[r2SCAN+rVV10] monoclinic Br1 F4 Tl1 (space group P2_1/c, no. 14): atomic volume = 17 Å³ per atom
[DFT-r2SCAN] orthorhombic Cu1 K1 S1 (space group Cmcm, no. 63): magnetization M = 0.0 Bohr magnetons per atom
[r2SCAN+rVV10] rhombohedral Rh7 Si2 Y3 (space group R-3m, no. 166): density = 8.66 g/cm3, signed distance to the hull of all other phases (positive above) = 39 meV/atom, cohesive energy = 6.19 eV per atom, density of states at the Fermi energy = 0.74 per eV per atom
[DFT-HSE06] orthorhombic Cs2 Pd1 Sb2 (space group Cmcm, no. 63): calculated bandgap energy = 1.2 eV